Within r2SCAN+rVV10, Pa2Se4Br in Ima2 is found to have a D(E_F) of 0.25 per eV per atom.

Within HSE06, FeZrF6 in P-1 is found to have a theoretical electronic band gap of 3.9 eV.

Within r2SCAN+U, rhombohedral PdNiO3 in R-3 is found to have a CBM effective mass of 2.50 m_0.

monoclinic C14H9CuNO5 in P21 was studied in r2SCAN+rVV10, where its spontaneous magnetization equals 0.041 T.

orthorhombic SnNiLu in Pnma was studied in r²SCAN, where its nearest-neighbour bond length d(Ni–Sn) equals 2.55 Å and its nearest-neighbour bond length d(Lu–Ni) equals 2.93 Å.

Within r2SCAN+rVV10, orthorhombic UAgCaSe4 in Imma is found to have a size of the spin moment per uranium atom with spin-orbit interaction included of 1.24 Bohr magnetons.

Within r²SCAN, YHf4Ir5 in P4/mmm is found to have a ρλ along the worst axis of 90.9 ×10⁻¹⁶ Ω m².

orthorhombic SnCa2 in Pnma was studied in r²SCAN, where its electron DOS effective mass equals 0.42 m_0, its N_c at 300 K equals 6.9e+18 cm^-3, its energy separation between the two lowest conduction bands equals 0.00 eV, its hole eff. mass equals 0.39 m_0, its valence-band density-of-states effective mass equals 0.59 m_0 and its VB effective density of states at 300 K equals 1.1e+19 cm^-3.